Q: What does r²SCAN+rVV10 give for a freestanding HfO2 membrane with (001) faces and 6 cation layers, derived from the monoclinic P21/c polymorph (H2O uptake: 4 per 26 Å² per face) (remark: not checked against measurements; some molecules are loosely bound and turn easily; sensitive to the arrangement of H)?
A: The absolute vacuum-level difference between the two surfaces is 0.01 eV and the ionisation energy change ΔIE from the bare film (bulk band-edge reference, two-face average) is -1.05 eV.